Computed values

When the initial uptake of tetraisopropoxohafnium with no inhibitor on clean (111) surface of platinum in comparison with amorphous SiO$_{2}$ bearing 4.1 OH per square nanometer (precursor supplied at 10 Pa) is calculated with transition-state theory on rev-vdW-DF2//r2SCAN+rVV10 (no better than guessing on published processes) (remark: this method missed its lab check on sticking probabilities; first steps on ideal surfaces, not a film's selectivity; one patch of a glass that a learned potential made; the slab has a lower form; this approach missed its lab check on selectivity; uptake on Pt(111) may be too high), the orders of magnitude by which uptake on Pt(111) is faster than on SiO$_{2}$ at 150 °C is 0.0, the orders of magnitude by which uptake on Pt(111) is faster than on SiO$_{2}$ at 250 °C is 0.0 and the orders of magnitude by which uptake on Pt(111) is faster than on SiO$_{2}$ at 350 °C is 0.2.